First-principles data

compound; space group; system; method; remark; migration energy at -2% biaxial strain in the (001) plane [eV]
MnP-type NiSi; Pnma; Al–vacancy pair moving on the Ni sublattice, path: the lowest for long-range travel along one line; DFT (PBEsol); "a rival form or path lies close; it may have changed its form; not checked against measurements"; 2.736
wurtzite GaN; -; Ta hopping between interstitial positions, path: the lowest for long-range travel within one plane, charge +2; DFT (r2SCAN); "a rival form or path lies close; the supercell may bias an open shell's anisotropy; a doubtful electronic state; it may have changed its form; not checked against measurements"; 1.500